Compound	Symmetry	Case	Theory	Remark	Result
Mn4Pd5Ag	P4/mmm	-	rev-vdW-DF2+SOC	not the ground state	electronic DOS in a window of about ±0.4 eV centered on the Fermi energy 0.487 states/eV per atom; largest local magnetic moment (spin contribution) 3.901 μB; maximum absolute local orbital moment 0.029 μB
VRuRhZn	F-43m	-	DFT (LDA)	-	electronic DOS in a window of about ±0.4 eV centered on the Fermi energy 0.510 states/eV per atom
Hf<sub>2</sub>TaSSe<sub>5</sub>	-	neutral Se monovacancy (V<sub>Se</sub>) (site 1 of 5) in a sheet, calculated in a cell of 27 atoms	DFT-PBEsol	doubtful	electronic DOS in a window of about ±0.4 eV centered on the Fermi energy 0.451 states/eV per atom
ordered Si<sub>1.5</sub>Ge<sub>0.5</sub>C	C222	neutral C monovacancy (V<sub>C</sub>) (site 2 of 3), calculated in a cell of 24 atoms	optB88-vdW	-	electronic DOS in a window of about ±0.4 eV centered on the Fermi energy 0.095 states/eV per atom
CaAu6Si2	P4/mmm	-	DFT-PBEsol	-	electronic DOS in a window of about ±0.4 eV centered on the Fermi energy 0.305 states/eV per atom
Pt5Se9Te	P3m1	neutral Te interstitial, 45-atom cell	DFT (LDA)	-	electronic DOS in a window of about ±0.4 eV centered on the Fermi energy 0.293 states/eV per atom
La<sub>2</sub>MnZnN	P4/mmm	neutral Zn monovacancy (V<sub>Zn</sub>), calculated in a cell of 30 atoms	DFT (r2SCAN)	-	electronic DOS in a window of about ±0.4 eV centered on the Fermi energy 0.609 states/eV per atom; net spin magnetization integrated over the cell 0.000 μB; largest local magnetic moment (spin contribution) 3.136 μB
Y<sub>8</sub>As<sub>4</sub>PSe<sub>3</sub>	R-3m	neutral Se antisite on the As site (Se<sub>As</sub>) (site 2 of 2), calculated in a cell of 32 atoms	DFT (r2SCAN)	-	electronic DOS in a window of about ±0.4 eV centered on the Fermi energy 0.308 states/eV per atom
Ti<sub>3</sub>AlO	Cmcm	neutral Ti monovacancy (V<sub>Ti</sub>) (15-fold site), calculated in a cell of 30 atoms	AM05	-	electronic DOS in a window of about ±0.4 eV centered on the Fermi energy 0.647 states/eV per atom
Nb<sub>5</sub>MoC<sub>3</sub>N<sub>3</sub>	P3m1	neutral C antisite on the N site (C<sub>N</sub>) (site 1 of 3), calculated in a cell of 48 atoms	hybrid DFT (HSE06)	-	electronic DOS in a window of about ±0.4 eV centered on the Fermi energy 0.306 states/eV per atom
HfTaN	P4/nmm	Nb on the Ta site (Nb<sub>Ta</sub>), 1/8 substitution	DFT (r2SCAN)	-	electronic DOS in a window of about ±0.4 eV centered on the Fermi energy 0.421 states/eV per atom
Pd<sub>2</sub>CuIn	P4/mmm	Fe on the Cu site (Fe<sub>Cu</sub>), 1/8 substitution	hybrid DFT (HSE06)	-	electronic DOS in a window of about ±0.4 eV centered on the Fermi energy 0.215 states/eV per atom; spin polarisation near the Fermi level -1.44 %; net spin magnetization integrated over the cell 3.692 μB; largest local magnetic moment (spin contribution) 3.620 μB